Computed values

orthorhombic Be4Si2O7(OH)2·H2O in #44 was studied in r2SCAN+rVV10, where its ρ_calc equals 2.56 g/cc and its cohesive energy per atom equals 5.58 eV/atom.
tetragonal Ti2CN in #123 (spin polarisation off) was studied in r2SCAN, where its ρ_calc equals 5.17 g/cc, its cohesive energy per atom equals 6.94 eV/atom and its DOS at the Fermi level equals 0.31 per eV per atom.
Within r2SCAN, tetragonal La2Mn2Ge3Si in #119 is found to have a ρ_calc of 6.29 g/cc, a cohesive energy per atom of 4.50 eV/atom and a DOS at the Fermi level of 0.449 per eV per atom.
Within r2SCAN, rhombohedral Rb4Au7Sn2 in #166 is found to have a ρ_calc of 8.22 g/cc, an energy above the convex hull of competing phases of -24 meV per atom, a cohesive energy per atom of 2.96 eV/atom and a DOS at the Fermi level of 0.26 per eV per atom.
Zr2Ir in I4/mcm was studied in r2SCAN, where its ρ_calc equals 10.19 g/cc, its energy above the convex hull of competing phases equals 33 meV per atom, its cohesive energy per atom equals 6.90 eV/atom and its DOS at the Fermi level equals 0.97 per eV per atom.
Within PBE, TlMnZrF7 in Cmcm is found to have a ρ_calc of 5.08 g/cc, an energy above the convex hull of competing phases of -4 meV per atom and a cohesive energy per atom of 4.99 eV/atom.
tetragonal PrRhTe in #109 was studied in r2SCAN, where its ρ_calc equals 8.41 g/cc, its energy above the convex hull of competing phases equals 53 meV per atom and its DOS at the Fermi level equals 0.40 per eV per atom.
Within r2SCAN, orthorhombic YPdZn2 in #63 is found to have a ρ_calc of 7.47 g/cc, a cohesive energy per atom of 3.41 eV/atom and a DOS at the Fermi level of 0.547 per eV per atom.
Within r2SCAN+rVV10, CuScS2 in P3m1 is found to have a ρ_calc of 4.00 g/cc, an energy above the convex hull of competing phases of -30 meV per atom and a cohesive energy per atom of 5.12 eV/atom.
rhombohedral CaAgBr3 in #148 was studied in optB86b-vdW, where its ρ_calc equals 4.42 g/cc and its energy above the convex hull of competing phases equals 26 meV per atom.
YZnAl in Cmcm was studied in r2SCAN, where its ρ_calc equals 5.14 g/cc, its energy above the convex hull of competing phases equals 45 meV per atom, its cohesive energy per atom equals 3.53 eV/atom and its DOS at the Fermi level equals 0.61 per eV per atom.
Y2MnFeO6 in P21/c was studied in r2SCAN+U, where its ρ_calc equals 5.64 g/cc and its energy above the convex hull of competing phases equals 5 meV per atom.
trigonal Ti10Sn7 in #162 was studied in r2SCAN, where its ρ_calc equals 6.68 g/cc, its energy above the convex hull of competing phases equals 2 meV per atom, its cohesive energy per atom equals 4.49 eV/atom and its DOS at the Fermi level equals 0.63 per eV per atom.
Within r2SCAN, monoclinic TlSbSe2 in #12 is found to have a ρ_calc of 6.91 g/cc, an energy above the convex hull of competing phases of -11 meV per atom and a cohesive energy per atom of 2.81 eV/atom.
orthorhombic LaPtIn in #62 was studied in r2SCAN, where its ρ_calc equals 10.38 g/cc, its energy above the convex hull of competing phases equals 17 meV per atom, its cohesive energy per atom equals 5.09 eV/atom and its DOS at the Fermi level equals 0.50 per eV per atom.
Within r2SCAN, monoclinic Ba4Gd2Co2O11 in #5 is found to have a ρ_calc of 6.04 g/cc and a cohesive energy per atom of 5.63 eV/atom.